Within DFT-r2SCAN, a hydrogen interstitial defect neighboring a hydrogen interstitial defect in 2H-WS2 (P6_3/mmc) (2H structure, lattice parameters fixed at measured values, net charge 0) (remark: such values missed their lab check, which had only other elements) is found to have an initial-state S 2p BE shift vs. the perfect crystal (avg. of 6 atoms, 2.4 Å from defect center) of 0.02 eV, an initial-state W 4f BE shift vs. the perfect crystal (avg. of 6 atoms, 3.6 Å from defect center) of 0.02 eV, an initial-state S 2p BE shift vs. the perfect crystal (avg. of 2 atoms, 3.9 Å from defect center) of 0.00 eV and an initial-state W 4f BE shift vs. the perfect crystal (avg. of 6 atoms, 4.8 Å from defect center) of -0.03 eV.
Within DFT-r2SCAN, fluorine replacing sulfur in molybdenite (MoS2) (P6_3/mmc) (2H structure, lattice parameters fixed at measured values, net charge -1) (remark: such values missed their lab check, which had only other elements) is found to have an average initial-state S 2p core-level shift (CLS, binding-energy scale) from pristine bulk for 2 atoms in the shell 3.5 Å from the defect center, higher in value of the shell's 2 environments of -0.18 eV, a Mo 3d EB(defective) − EB(pristine) in the initial-state picture for an atom 3.5 Å from the defect centre of -0.31 eV, a S 2p EB(defective) − EB(pristine) in the initial-state picture for an atom 3.8 Å from the defect centre of -0.18 eV, a S 2p EB(defective) − EB(pristine) in the initial-state picture for an atom 4.1 Å from the defect centre of -0.26 eV and an initial-state S 2p BE shift vs. the perfect crystal (avg. of 2 atoms, 4.8 Å from defect center) of -0.48 eV.